formula & system & theory & remark & IP − IP_bare (each from the bulk valence band edge and averaged over both faces) [eV] \\
\hline
isolated slab with 6 metal-atom layers built from bulk P21/c ZrO$_{2}$ in the (010) orientation & with 1 adsorbed H$_{2}$O per face in a 27 Å² surface unit cell & one-shot HSE06 on r2SCAN+rVV10 orbitals and geometries & not checked against measurements; sensitive to the arrangement of H & -1.11 \\